Computed values

fluorinated m-ZrO2(-111) with 18.0 F/nm², ligand transfer F* + BBr3 → Br* + BFBr2, which hands Br to a top Zr atom (originally bonded to 5 F and 3 O), 1.33 nm² slab cell; r2SCAN+rVV10 (remark: the starting site has a lower form; the surface is metastable, as it has a lower form); d_Br-Zr (new bond, product) 2.53 angstrom
β-ZrF4(100) with one added ZrF4 unit, ligand transfer F* + HBr → Br* + HF, which hands Br to the added Zr atom (originally bonded to 6 F), 1.54 nm² cell; r2SCAN+rVV10; d_Br-Zr (new bond, product) 2.48 angstrom